Computed values

Formula  Case  Functional  Remark  Zinc-67 quadrupolar coupling C_Q [MHz]
InGaZnO4 in the amorphous state  Zn atom (bonded to 4 O; 2.43 Å from the defect) at interstitial H (charge +1; as a hydroxyl; nearest metals Zn at 2.4 Å, In at 2.7 Å, In at 2.9 Å, Zn at 2.9 Å and In at 2.9 Å)  LAK on r2SCAN geometries  such values missed their lab check; a learned potential made the glass; includes a lasting rearrangement of the glass  10.1